At the r²SCAN level, matlockite-type PbBrF shows a lead 6s occupation number per atom of 1.9, an occupied Pb 6s band centre relative to the VBM of -5.90 eV, a lead 6p occupation number per atom of 0.9, an occupied Pb 6p band centre relative to the VBM of -3.14 eV, a bromine 4p occupation number per atom of 5.4 and an occupied Br 4p band centre relative to the VBM of -1.24 eV. At the r²SCAN level, Ca$_{2}$MnRh$_{4}$Sb$_{3}$ (P$\bar{4}$m2) shows a manganese 3d occupation number per atom of 5.5, a band center ε_3d − E$_{F}$ of occupied Mn states of -3.11 eV, a rhodium 4d occupation number per atom of 8.6, a band center ε_4d − E$_{F}$ of occupied Rh states of -2.66 eV, an antimony 5s occupation number per atom of 1.6 and a band center ε_5s − E$_{F}$ of occupied Sb states of -10.35 eV. According to r2SCAN+rVV10, CsCe2CuSeS3 (Cmcm) has a cesium 5p occupation number per atom of 6.0, an occupied Cs 5p band centre relative to the VBM of -8.92 eV, a cerium 5d occupation number per atom of 1.8, a cerium 4f occupation number per atom of 1.2, an occupied Ce 4f band centre relative to the VBM of -0.26 eV and a copper 3d occupation number per atom of 9.7. According to r²SCAN, AgPH$_{2}$S$_{4}$ (P1) has a silver 4d occupation number per atom of 9.9, an occupied Ag 4d band centre relative to the VBM of -2.65 eV, a phosphorus 3p occupation number per atom of 2.8, a hydrogen 1s occupation number per atom of 0.6, an occupied H 1s band centre relative to the VBM of -6.04 eV and a sulfur 3p occupation number per atom of 4.5. According to r²SCAN, Bi$_{3}$MnS$_{6}$ (P2$_{1}$/m) has a bismuth 6s occupation number per atom of 1.9, an occupied Bi 6s band centre relative to the VBM of -10.27 eV, a bismuth 6p occupation number per atom of 2.2, a manganese 3d occupation number per atom of 5.2, an occupied Mn 3d band centre relative to the VBM of -3.04 eV and a sulfur 3p occupation number per atom of 4.7. At the r²SCAN level, Cu$_{2}$AuGa (I$\bar{4}$m2) shows a gallium 4p occupation number per atom of 2.7 and a band center ε_4p − E$_{F}$ of occupied Ga states of -4.19 eV. According to r2SCAN+rVV10, C18H14N2O6 (P-1) has a carbon 2p occupation number per atom of 2.7, an occupied C 2p band centre relative to the VBM of -5.57 eV, a hydrogen 1s occupation number per atom of 0.7, an occupied H 1s band centre relative to the VBM of -6.02 eV, an oxygen 2p occupation number per atom of 4.3 and an occupied O 2p band centre relative to the VBM of -4.59 eV. At the r²SCAN level, Pd$_{2}$Au$_{3}$In$_{2}$ (C2/m) shows an indium 5p occupation number per atom of 2.2 and a band center ε_5p − E$_{F}$ of occupied In states of -3.99 eV. At the r2SCAN+rVV10 level, C14H18N4O3 (P-1) shows a nitrogen 2p occupation number per atom of 3.9 and an occupied N 2p band centre relative to the VBM of -4.63 eV. According to r²SCAN, B19 AuCd has a gold 5d occupation number per atom of 9.8, a band center ε_5d − E$_{F}$ of occupied Au states of -4.69 eV, a cadmium 4d occupation number per atom of 10 and a band center ε_4d − E$_{F}$ of occupied Cd states of -9.42 eV. At the r²SCAN level, ScRhZn$_{4}$ (F$\bar{4}$3m) shows a scandium 3d occupation number per atom of 2.2, an occupied Sc 3d band centre relative to the VBM of -2.45 eV, a rhodium 4d occupation number per atom of 8.6, an occupied Rh 4d band centre relative to the VBM of -2.53 eV, a zinc 3d occupation number per atom of 10 and an occupied Zn 3d band centre relative to the VBM of -8.04 eV. According to r2SCAN+rVV10, Fr$_{2}$PbPoSe (P2$_{1}$/m) has a lead 6s occupation number per atom of 1.8, an occupied Pb 6s band centre relative to the VBM of -7.53 eV, a lead 6p occupation number per atom of 2.0, a polonium 6p occupation number per atom of 4.7, an occupied Po 6p band centre relative to the VBM of -1.05 eV and a selenium 4p occupation number per atom of 5.0. At the r2SCAN+rVV10 level, K$_{2}$Au$_{2}$P$_{2}$Se$_{6}$ (C2/m) shows a potassium 3p occupation number per atom of 6.0, an occupied K 3p band centre relative to the VBM of -13.49 eV, a gold 5d occupation number per atom of 9.6, an occupied Au 5d band centre relative to the VBM of -3.20 eV, a phosphorus 3p occupation number per atom of 3.0 and a selenium 4p occupation number per atom of 4.5. According to r²SCAN, V$_{3}$Cr$_{2}$Rh (P4/mmm) has a vanadium 3d occupation number per atom of 3.9, a band center ε_3d − E$_{F}$ of occupied V states of -1.98 eV, a chromium 3d occupation number per atom of 5.2, a band center ε_3d − E$_{F}$ of occupied Cr states of -1.89 eV, a rhodium 4d occupation number per atom of 8.3 and a band center ε_4d − E$_{F}$ of occupied Rh states of -3.69 eV. According to r²SCAN, tetragonal Y₂RuCuC (P4/mmm, tetragonal) has a carbon 2p occupation number per atom of 3.3 and a band center ε_2p − E$_{F}$ of occupied C states of -3.43 eV. At the r²SCAN level, Sc3Co2Ge7 (Cmmm) shows a scandium 3d occupation number per atom of 1.9, a band center ε_3d − E$_{F}$ of occupied Sc states of -2.27 eV, a cobalt 3d occupation number per atom of 8.1, a band center ε_3d − E$_{F}$ of occupied Co states of -2.14 eV, a germanium 4s occupation number per atom of 1.4 and a band center ε_4s − E$_{F}$ of occupied Ge states of -8.95 eV. At the r²SCAN level, Cs2HgZn2H6 (P-1) shows a hydrogen 1s occupation number per atom of 1.6 and an occupied H 1s band centre relative to the VBM of -2.08 eV. According to r2SCAN+rVV10, Tl$_{4}$TeIF (P2$_{1}$/m) has a tellurium 5p occupation number per atom of 4.3, an occupied Te 5p band centre relative to the VBM of -1.65 eV, an iodine 5p occupation number per atom of 5.2, an occupied I 5p band centre relative to the VBM of -2.48 eV, a fluorine 2p occupation number per atom of 5.6 and an occupied F 2p band centre relative to the VBM of -5.04 eV. At the r²SCAN level, V$_{6}$Mo$_{5}$Ge (Immm) shows a vanadium 3d occupation number per atom of 3.9, a band center ε_3d − E$_{F}$ of occupied V states of -1.81 eV, a molybdenum 4d occupation number per atom of 5.4, a band center ε_4d − E$_{F}$ of occupied Mo states of -2.31 eV, a germanium 4s occupation number per atom of 1.4 and a band center ε_4s − E$_{F}$ of occupied Ge states of -9.77 eV. At the r²SCAN level, CaPdGaSn (R3m) shows a palladium 4d occupation number per atom of 9.3, a band center ε_4d − E$_{F}$ of occupied Pd states of -3.43 eV, a gallium 4s occupation number per atom of 1.3, a band center ε_4s − E$_{F}$ of occupied Ga states of -6.24 eV, a gallium 4p occupation number per atom of 2.4 and a band center ε_4p − E$_{F}$ of occupied Ga states of -2.73 eV. At the r²SCAN level, TaVNiPt (Pmmm) shows a tantalum 5d occupation number per atom of 4.1, a band center ε_5d − E$_{F}$ of occupied Ta states of -2.80 eV, a vanadium 3d occupation number per atom of 4.0, a band center ε_3d − E$_{F}$ of occupied V states of -1.76 eV, a nickel 3d occupation number per atom of 8.8 and a band center ε_3d − E$_{F}$ of occupied Ni states of -2.20 eV. According to r²SCAN, Pd$_{3}$Pt$_{4}$In (C2/m) has an indium 5p occupation number per atom of 2.1 and a band center ε_5p − E$_{F}$ of occupied In states of -4.30 eV. At the r²SCAN level, orthorhombic Ir₃ZnB₂ (Pmma, orthorhombic) shows an iridium 5d occupation number per atom of 7.9, a band center ε_5d − E$_{F}$ of occupied Ir states of -3.90 eV, a zinc 3d occupation number per atom of 10, a band center ε_3d − E$_{F}$ of occupied Zn states of -7.46 eV, a boron 2p occupation number per atom of 2.5 and a band center ε_2p − E$_{F}$ of occupied B states of -5.58 eV. At the r²SCAN level, MnAu$_{6}$Zn$_{8}$ (R$\bar{3}$) shows a manganese 3d occupation number per atom of 5.5, a band center ε_3d − E$_{F}$ of occupied Mn states of -3.57 eV, a gold 5d occupation number per atom of 9.8, a band center ε_5d − E$_{F}$ of occupied Au states of -5.16 eV, a zinc 3d occupation number per atom of 10 and a band center ε_3d − E$_{F}$ of occupied Zn states of -7.47 eV. At the r²SCAN level, CaLa2Sn (P4/mmm) shows a lanthanum 5d occupation number per atom of 2.5, a band center ε_5d − E$_{F}$ of occupied La states of -1.26 eV, a lanthanum 4f occupation number per atom of 0.1, a band center ε_4f − E$_{F}$ of occupied La states of -0.95 eV, a tin 5s occupation number per atom of 1.4 and a band center ε_5s − E$_{F}$ of occupied Sn states of -7.17 eV. At the r²SCAN level, LaY$_{2}$N$_{3}$ (C2/m) shows a nitrogen 2p occupation number per atom of 4.1 and an occupied N 2p band centre relative to the VBM of -1.40 eV. According to r2SCAN+rVV10, C$_{9}$H$_{7}$NS$_{2}$ (P2$_{1}$/c) has a carbon 2p occupation number per atom of 2.8, an occupied C 2p band centre relative to the VBM of -5.12 eV, a hydrogen 1s occupation number per atom of 0.7, an occupied H 1s band centre relative to the VBM of -6.53 eV, a nitrogen 2p occupation number per atom of 3.6 and an occupied N 2p band centre relative to the VBM of -7.08 eV. At the r2SCAN+rVV10 level, RbGePo$_{3}$ (P$\bar{1}$) shows a polonium 6p occupation number per atom of 4.3 and an occupied Po 6p band centre relative to the VBM of -2.17 eV. According to r²SCAN, Sr$_{2}$Pd$_{6}$BP (R$\bar{3}$m) has a palladium 4d occupation number per atom of 9.4, a band center ε_4d − E$_{F}$ of occupied Pd states of -3.15 eV, a boron 2p occupation number per atom of 2.6, a band center ε_2p − E$_{F}$ of occupied B states of -4.04 eV, a phosphorus 3p occupation number per atom of 3.9 and a band center ε_3p − E$_{F}$ of occupied P states of -4.06 eV. At the r2SCAN+rVV10 level, C$_{13}$H$_{12}$N$_{4}$O$_{2}$ (P2$_{1}$/m) shows a carbon 2p occupation number per atom of 2.6, an occupied C 2p band centre relative to the VBM of -5.50 eV, a hydrogen 1s occupation number per atom of 0.7, an occupied H 1s band centre relative to the VBM of -6.23 eV, an oxygen 2p occupation number per atom of 4.4 and an occupied O 2p band centre relative to the VBM of -4.17 eV. According to r²SCAN, CaSc$_{3}$Se$_{4}$ (P4/mmm) has a scandium 3d occupation number per atom of 1.9, a band center ε_3d − E$_{F}$ of occupied Sc states of -3.12 eV, a selenium 4p occupation number per atom of 4.9 and a band center ε_4p − E$_{F}$ of occupied Se states of -4.98 eV. At the r2SCAN+rVV10 level, BaLaCuTeSeS (Pnma) shows a barium 5p occupation number per atom of 6.0, an occupied Ba 5p band centre relative to the VBM of -12.99 eV, a lanthanum 5d occupation number per atom of 1.8, a lanthanum 4f occupation number per atom of 0.2, an occupied La 4f band centre relative to the VBM of -1.51 eV and a copper 3d occupation number per atom of 9.8.